Simulation summary

(0001)-oriented wurtzite-type Al0.75Sc0.25N between Hf(0001) electrodes at zero bias, 8 cation planes thick, ordered alloy with zigzag chains of the rarer cation, hcp Hf strained to fit the film, single domain, at the interface that the polarization points toward / r2SCAN+rVV10 (remark: not checked against measurements; an interface reacted) / areal number density of film Sc to electrode Hf contacts 8.4 per nm² / shortest distance from a film scandium atom to an electrode hafnium atom 3.16 angstrom / mean separation of film Sc and electrode Hf atoms in contact across the interface 3.20 angstrom